1. SnFe₃(110) surface (space group Fm3̄m), 4.2-Å-thick slab: DFT-PBEsol work function φ 4.65 eV
2. bcc iron(111) surface (space group Im3̄m), 7.2-Å-thick slab: DFT-PBEsol work function φ 4.08 eV [experiment: work function 4.81 eV (bcc, single crystal, (111) face, photoemission)]
3. CoFe₃, slab cut parallel to the (010) plane, t_film ≈ 8 Å, surface ∥ parent {110}_cubic, outermost Co → Pd: DFT (LDA) work function φ 4.98 eV
4. Sn₄Pd(001) surface (space group Ccce), 6.5-Å-thick slab: DFT-r2SCAN work function φ 4.30 eV
5. ordered NiSi₀.₅Ge₀.₅(010) surface (space group Pmc2₁), 16.9-Å-thick slab: DFT-PBEsol work function φ 4.44 eV
6. Sn₂Cu₂La(100) surface (space group P4/nmm), 9.0-Å-thick slab: DFT-PBE work function φ 4.01 eV
7. SnCuO2 (space group Cm), sheet, 2 layers: r2SCAN+rVV10 work function φ 4.78 eV
8. manganese antimonide, slab cut parallel to the (101̄0) plane, approximately 10 Å thick: DFT-PBEsol work function φ 4.58 eV
9. Mo₂W₂Ta(100) surface (space group C2/m), 19.4-Å-thick slab: DFT (LDA) work function φ 4.15 eV
10. Li2MnCoAs2 (space group P-4m2), (001) surface, 18.7 Å film: DFT-PBE (remark: doubtful) work function φ 2.94 eV
11. MoGeSi(110) surface (space group I4mm), 11.6-Å-thick slab: DFT-PBE work function φ 4.19 eV
12. TiGeSi (space group Fdd2), (010) surface, 10.7 Å film: DFT-PBE work function φ 3.68 eV